## gas-phase reaction Ga(NMe2)(OH)2 → Ga(NMe2)(OH) + OH
ωB97M-V//PBE0-D3(BJ) results
remark: not checked against measurements
bond dissociation energy at 298 K (as an enthalpy): 426.8 kJ/mol
ΔG_r at 298 K and 1 bar: 380 kJ/mol
ΔG_r at 500 K and 1 bar: 348 kJ/mol
ΔG_r at 700 K and 1 bar: 317 kJ/mol

## gas-phase reaction Si(SiH3)(NMe2)3 → Si(NMe2)3 + SiH3
ωB97M(2)//PBE0-D3(BJ) results
bond dissociation energy at 298 K (as an enthalpy): 325.8 kJ/mol

## gas-phase reaction Ti(NMe2)3(SH) → Ti(NMe2)3 + SH
ωB97M-V//PBE0-D3(BJ) results
remark: not checked against measurements; unsure, as CCSD(T) disagrees
bond dissociation energy at 298 K (as an enthalpy): 344.2 kJ/mol
ΔG_r at 298 K and 1 bar: 300 kJ/mol
ΔG_r at 500 K and 1 bar: 271 kJ/mol
ΔG_r at 700 K and 1 bar: 241 kJ/mol

## gas-phase reaction Sn(OSiMe3)4 → Sn(OSiMe3)3 + OSiMe3
ωB97M(2)//PBE0-D3(BJ) results
remark: not checked against measurements
bond dissociation energy at 298 K (as an enthalpy): 407.5 kJ/mol

## the gas-phase reaction CuBr2 → CuBr + Br
ωB97M-V//PBE0-D3(BJ) results
bond dissociation energy at 298 K (as an enthalpy): 188.5 kJ/mol
ΔG_r at 298 K and 1 bar: 152 kJ/mol
ΔG_r at 500 K and 1 bar: 126 kJ/mol
ΔG_r at 700 K and 1 bar: 100 kJ/mol

## gas-phase reaction Be(OMe)2 → Be(OMe) + OMe
CCSD(T)//PBE0-D3(BJ) results
remark: not checked against measurements
bond dissociation energy at 298 K (as an enthalpy): 513.3 kJ/mol

## gas-phase reaction GeMe(NH2)3 → Ge(NH2)3 + Me
CCSD(T)//PBE0-D3(BJ) results
bond dissociation energy at 298 K (as an enthalpy): 331.2 kJ/mol

## gas-phase reaction AsH2(SH) → AsH2 + SH
PBE0-D3(BJ) results
remark: not checked against measurements
bond dissociation energy at 298 K (as an enthalpy): 256.0 kJ/mol
reaction entropy at a temperature of 298 K and a pressure of 1 bar: 139 J/(mol K)

## the gas-phase reaction GaH2(OEt) → GaH2 + OEt
PBE0-D3(BJ) results
remark: not checked against measurements
bond dissociation energy at 298 K (as an enthalpy): 371.5 kJ/mol
reaction entropy at a temperature of 298 K and a pressure of 1 bar: 167 J/(mol K)

## the gas-phase reaction SnMe3(acac) → SnMe2(acac) + Me, acac: acetylacetonato
ωB97M(2)//PBE0-D3(BJ) results
bond dissociation energy at 298 K (as an enthalpy): 285.7 kJ/mol

## the gas-phase reaction PCl2 → PCl + Cl
CCSD(T)//PBE0-D3(BJ) results
bond dissociation energy at 298 K (as an enthalpy): 311.3 kJ/mol

## the gas-phase reaction BiH2Br → BiH2 + Br
ωB97M-V//PBE0-D3(BJ) results
remark: not checked against measurements
bond dissociation energy at 298 K (as an enthalpy): 239.0 kJ/mol
ΔG_r at 298 K and 1 bar: 204 kJ/mol
ΔG_r at 500 K and 1 bar: 180 kJ/mol
ΔG_r at 700 K and 1 bar: 156 kJ/mol